DFT results

DFT-r2SCAN predicts that Ba₂CdBiAs in Cmc2₁, No. 36 has an enthalpy of formation of -1.06 eV per atom.
DFT (LDA) gives TiRhAs in F4̄3m, No. 216 (uniaxial [111] strain of -1%) a calculated min. direct gap of 1.714 eV.
DFT-r2SCAN predicts that Cd₂SrWO₆ in C2/m, No. 12 has an average volume per atom of 13.8 Å³/atom.
DFT (LDA) predicts that Mg2AlSn in I4/mmm (remark: without LO-TO splitting) has a maximum zone-center phonon frequency (no LO-TO splitting) of 251 cm⁻¹.